Computed values

We ran rev-vdW-DF2 on the reaction Rh(CH2CHCHCH2)(Cp)* → Rh(CH2CHCHCH2)* + (Cp)* on Rh(111) precovered with 10.2 O per nm² (1.57 nm² cell) (remark: the saddle has no imaginary mode on a rigid slab) and found that its rhodium-carbon distance in the activated complex (bond being broken) is 3.46 Å, its net Bader charge of the adsorbate at the transition state is 0.74 e and its change in forward activation energy on including zero-point energy is 0.00 eV.